Simulation summary

cubic AlCr4W (F-43m); PBEsol+DMFT; largest lasting moment of a d shell in the paramagnet 0.147 μB; largest instantaneous moment of a d shell 1.923 μB; mass enhancement of the quasiparticles 1.208
orthorhombic Ni5PtFeMn (Amm2), ε_[100] = +1%, uniaxial; PBEsol+DMFT; largest lasting moment of a d shell in the paramagnet 3.527 μB; largest instantaneous moment of a d shell 3.693 μB